α-dibismuth trimolybdenum dodecaoxide | HSE06+D3 (remark: D3 may have made this false) | theoretical Eg 3.75 eV [measured: band gap 2.88 eV]